| compound | symmetry | system | functional | remark | surface energy σ [J m⁻²] |
|---|---|---|---|---|---|
| (110) CuHgO2 surface | P21/c, no. 14 | - | r2SCAN | - | 0.8 |
| (100) ZnAl2S4 surface | I-4, no. 82 | - | r2SCAN | - | 0.7 |
| (113) Mn4Rh3Pt surface | P4/mmm, no. 123 | - | r2SCAN | - | 2.1 |
| K2NiF4-type Ca2SiO4 | I4/mmm | (114) surface | r2SCAN | - | 1.1 |
| (11-1) BaClF5 surface | P21/m, no. 11 | - | r2SCAN | - | 0.2 |
| Mn2FeRu | P4/mmm | (100) surface | r2SCAN | - | 2.3 |
| (001) Tl8In6Se11 surface | Cm, no. 8 | - | r2SCAN+rVV10 | may be polar | 0.4 |
| (10-13) HfNbMn3Ga surface | P63mc, no. 186 | - | r2SCAN | - | 2.2 |
| (101) Sr3SiO5 surface | P4/ncc, no. 130 | - | r2SCAN | - | 1.0 |
| (10-10) Nd3Tb3CrBiTe surface | P-6, no. 174 | - | PBEsol | - | 0.9 |
| (110) NbCo2 surface | I4/mmm, no. 139 | - | r2SCAN+D3 | - | 2.7 |
| (01-13) TiTaB2N surface | P3m1, no. 156 | - | PBEsol | - | 3.3 |
| (210) Fe4GaS8 surface | F-43m, no. 216 | - | r2SCAN | - | 0.3 |
| (100) Cr3Ni3C surface | Fd-3m, no. 227 | - | r2SCAN | - | 2.6 |
| (112) LaTaON2 surface | Imma, no. 74 | - | r2SCAN+rVV10 | - | 1.8 |
| (221) V2Co3RhGa2 surface | Pn-3m, no. 224 | - | r2SCAN | - | 2.5 |
| (110) L21 Rh2MnSi surface | - | - | r2SCAN | - | 1.7 |
| LaFe3O6 | C2 | (21-1) surface | r2SCAN | perhaps lowered by a distortion | 0.9 |
| wurtzite AlN | P63mc | (11-20) surface | r2SCAN | - | 2.5 |
| (130) Sc4O5 surface | I4/m, no. 87 | - | r2SCAN | - | 1.1 |
| (211) BaCr4O6 surface | P4/mmm, no. 123 | - | r2SCAN | - | 1.2 |
| (310) Co7Ge3 surface | C2/m, no. 12 | - | r2SCAN | - | 1.6 |
| (11-22) MgMnCo3Ge surface | P63mc, no. 186 | - | r2SCAN+rVV10 | - | 2.1 |
| (100) MoF3 surface | Pm-3m, no. 221 | - | r2SCAN+U | - | 0.8 |
| MnFe2O4 | Imma | (100) surface | r2SCAN+U | - | 1.2 |
| (100) antiperovskite MgCo3C surface | - | - | PBEsol | - | 2.3 |
| (21-31) hexagonal Cu3P surface | - | - | r2SCAN+rVV10 | - | 1.2 |
| (310) K4NbB3N6 surface | Im-3m, no. 229 | - | r2SCAN | perhaps lowered by a distortion | 0.3 |
| (11-22) Nb4V3Mn11 surface | P-3m1, no. 164 | - | PBEsol | - | 3.2 |
| AlVO4 | P3121 | (01-12) surface | r2SCAN | - | 0.8 |
| LiBiPo2 | R-3m | (10-17) surface | r2SCAN+rVV10 | perhaps lowered by a distortion | 0.4 |
| MgPo | Fm-3m | (110) surface | r2SCAN | perhaps lowered by a distortion | 0.3 |